When trigonal Zn4MgTe5 (No. 156) (at 300 kelvin) is calculated with r2SCAN+rVV10, the phononic part of the thermal conductivity is 11 W/m-K, the isotopically pure κ_ph is 11 W/m-K, the κ_lat (grain size 100 nm) is 4.4 W/m-K, the lattice component of thermal diffusivity is 7.9 mm²/s, the isochoric heat capacity per unit volume is 1.36 MJ/(m³ K) and the anharmonic linewidth/frequency (heat-capacity-weighted, %) is 1.0.
When 4H-aluminum nitride (No. 186) (at 600 kelvin) is calculated with r²SCAN, the phononic part of the thermal conductivity is 95 W/m-K, the isotopically pure κ_ph is 95 W/m-K, the κ_lat (grain size 100 nm) is 54 W/m-K, the lattice component of thermal diffusivity is 28 mm²/s, the isochoric heat capacity per unit volume is 3.43 MJ/(m³ K) and the anharmonic linewidth/frequency (heat-capacity-weighted, %) is 0.49.
We ran r²SCAN on tetragonal AgLaOTe (No. 129) (at 300 kelvin) and found that its phononic part of the thermal conductivity for heat flow along the crystallographic a axis is 1.7 W/m-K, its lattice thermal conductivity κ_l in the b direction is 1.7 W/m-K and its lattice thermal conductivity along the c axis is 0.68 W/m-K.
When tetragonal indium monoxide (InO) (No. 139) (at 600 kelvin) is calculated with r²SCAN, the phononic part of the thermal conductivity for heat flow along the crystallographic a axis is 11 W/m-K, the lattice thermal conductivity κ_l in the b direction is 11 W/m-K and the lattice thermal conductivity along the c axis is 9.0 W/m-K.